Calculated properties

When InTi4NiSe8 (F-43m) (on the lattice of InCr4NiSe8) is calculated with PET-OMat-S (machine-learned potential), the longitudinal speed of sound in a polycrystal is 4.599 km/s, the transverse speed of sound in a polycrystal is 2.141 km/s and the elastic Debye temperature is 258.4 K. When BiAlB₂O₆ (C2) (+1.12% shear, axes [100] and [010]) is calculated with PBE0@PBE, the calculated smallest direct gap is 6.694 eV. When Mg₃MoO₆ (R3) is calculated with B1WC, the calculated band gap is 3.91 eV. When ErAlB₂O₆ (R3̄) is calculated with r²SCANh, the calculated band gap is 5.28 eV.